Q: What does r2SCAN give for MnCo3P2 [Pmn21]?
A: The net moment is 0.00 μB per atom.

Q: What does r2SCAN+rVV10 give for K2PbO2F2 [I4/mmm]?
A: The net moment is 0.00 μB per atom.

Q: What does HSEsol give for BaAgAs [No. 194]?
A: The net moment is 0.00 μB per atom.

Q: What does r2SCAN+rVV10 give for Gd3NCl6 [P-1] (remark: the magnetic order is undecided)?
A: The net moment is 0.70 μB per atom.